A neutral O vacancy defect (next to 2 Fe and 1 Sb) in Fe1 O4 Sb1 (Cmmm) (periodic cell with 24 atoms) was studied in DFT (r2SCAN), where its net spin magnetisation per cell equals 0.000 μ_B and its maximum local spin moment equals 3.921 μ_B. A neutral Mg-on-Sn antisite (site 1 of 2) in Cd1 Mg1 O6 Sn2 (R3) (periodic cell with 40 atoms) was studied in DFT-PBE, where its net spin magnetisation per cell equals 2 μ_B and its maximum local spin moment equals 0.180 μ_B. Within DFT-PBE, Ge substituting for B in KBBF (KBe2BO3F2) (R32) (1 in 4) is found to have a net spin magnetisation per cell of 1 μ_B. N substituting for O (site 2 of 4) in Ba3 Hf2 O9 Sn1 (P4/mmm) (with 11.1% nitrogen) was studied in DFT-PBE, where its net spin magnetisation per cell equals 1 μ_B and its maximum local spin moment equals 0.908 μ_B. Within DFT (r2SCAN), a neutral H vacancy defect (site 1 of 2) in H1 Li1 S1 (Pmc2₁) (periodic cell with 24 atoms) is found to have a net spin magnetisation per cell of 0.997 μ_B and a maximum local spin moment of 0.510 μ_B. Br substituting for Se (next to 3 Ga) in ordered In₀.₅Ga₀.₅Se (P6₃mc) (6.25% Br-doped, under -1.5% (0001) epitaxial strain) was studied in r2SCAN+D3(BJ) (remark: doubtful), where its net spin magnetisation per cell equals 0.465 μ_B and its maximum local spin moment equals 0.037 μ_B. Pb substituting for Zn in As1 Na1 Zn1 (P4/nmm) (1/8 substitution) was studied in DFT-PBE (remark: doubtful), where its net spin magnetisation per cell equals 0.148 μ_B and its maximum local spin moment equals 0.021 μ_B. Within DFT-PBE, a neutral Se vacancy defect in ordered PbS₀.₇₅Se₀.₂₅ (R3̄m) (periodic cell with 32 atoms) (remark: doubtful) is found to have a net spin magnetisation per cell of 0.117 μ_B and a maximum local spin moment of 0.016 μ_B. Within DFT-PBE, vanadium substituting for W (site 1 of 4) in ordered WS₀.₂₅Se₁.₇₅ (P3m1) (1/12 substitution) (remark: doubtful) is found to have a net spin magnetisation per cell of 0.192 μ_B and a maximum local spin moment of 0.144 μ_B. Within DFT-PBEsol, N substituting for O (site 2 of 4) in MgCdS2O8 (Amm2) (12.5% N) is found to have a net spin magnetisation per cell of 1 μ_B and a maximum local spin moment of 0.515 μ_B. Within RPBE, F substituting for O (next to 2 Ta) in O4 Ta1 Y1 (P2₁) (with 6.25% fluorine) is found to have a net spin magnetisation per cell of 0.980 μ_B and a maximum local spin moment of 0.227 μ_B. B substituting for C (site 5 of 7) in 21R-SiC (R3m) (with 4.76% boron) was studied in PBE+D3 (remark: doubtful), where its net spin magnetisation per cell equals 0.000 μ_B and its maximum local spin moment equals 0.000 μ_B. A neutral Ga vacancy (site 2 of 3) in GaAlN2 (Cm) (24-atom cell) was studied in DFT-PBE (remark: doubtful), where its net spin magnetisation per cell equals 2.968 μ_B. A neutral C vacancy (next to 4 Ge) in GeSiC2 (P3m1) (under -1% of biaxial strain in the (0001) plane, 32-atom cell) was studied in DFT-PBEsol (remark: doubtful), where its net spin magnetisation per cell equals 0.433 μ_B and its maximum local spin moment equals 0.111 μ_B. Within rev-vdW-DF2, a neutral Mo-on-Se antisite in Mo1 S1 Se1 (P6̄m2) (periodic cell with 24 atoms) is found to have a net spin magnetisation per cell of 2.002 μ_B and a maximum local spin moment of 1.480 μ_B. A neutral Cs vacancy defect (site 2 of 2) in Br3 Cs2 I3 Mg2 (P6̄m2) (periodic cell with 30 atoms) was studied in PBE+D3 (remark: doubtful: the moment doesn't fit the electron count, so bands are partly filled on this k-mesh), where its net spin magnetisation per cell equals 0.551 μ_B and its maximum local spin moment equals 0.063 μ_B. Neutral F in an interstitial position in ordered Ge₀.₇₅Si₀.₂₅O₂ (P2) (periodic cell with 24 atoms) was studied in RPBE, where its net spin magnetisation per cell equals 1 μ_B and its maximum local spin moment equals 0.506 μ_B. Neutral H in an interstitial position in Mn1 Rb1 Sb1 (P4/nmm) (-1.5% biaxial strain in the (001) plane of the ordered structure, 24-atom supercell) was studied in DFT-PBE, where its net spin magnetisation per cell equals 1 μ_B and its maximum local spin moment equals 4.120 μ_B. A neutral Mg interstitial in Co1 Mg1 O2 (Pc) (periodic cell with 32 atoms) was studied in DFT-PBEsol, where its net spin magnetisation per cell equals 0.000 μ_B and its maximum local spin moment equals 2.175 μ_B. A neutral In-on-Mn antisite in In1 Li1 Mn2 Te4 (I4̄2m) (periodic cell with 32 atoms) was studied in BLYP (remark: doubtful: the moment doesn't fit the electron count, so bands are partly filled on this k-mesh), where its net spin magnetisation per cell equals 4.246 μ_B and its maximum local spin moment equals 4.055 μ_B. Within DFT-PBE, Pb substituting for Ga in Cu2 Ga1 In1 O4 (P3̄m1) (1/4 substitution) (remark: doubtful) is found to have a net spin magnetisation per cell of 0.124 μ_B and a maximum local spin moment of 0.023 μ_B. Pb substituting for Co in Ca2Co2O5 (Pbam) (1 in 8) was studied in hybrid DFT (HSE06), where its net spin magnetisation per cell equals 13.63 μ_B and its maximum local spin moment equals 1.827 μ_B. Within HSEsol, In substituting for Hg in HgMnTe2 (P-4m2) (1 in 8) is found to have a net spin magnetisation per cell of 1 μ_B and a maximum local spin moment of 4.391 μ_B. Within DFT-PBE, a neutral Hf vacancy (site 1 of 2) in Hf3ZrO8 (Pmm2) (24-atom cell) is found to have a net spin magnetisation per cell of 4 μ_B and a maximum local spin moment of 0.748 μ_B.